{"formula": "a-InGaZnO4 at a low density of 4.75 g/cm³", "case": "Zn atom (bonded to 5 O; 2.43 Å from the defect) at interstitial H (charge +1; as a hydroxyl; nearest metals Zn at 2.3 Å, Zn at 2.4 Å, In at 2.6 Å, Zn at 2.7 Å and Ga at 2.9 Å)", "xc": "HSE06 on r2SCAN geometries", "remark": "such values missed their lab check; a learned potential made the glass", "C_Q(⁶⁷Zn) [MHz]": -16.4}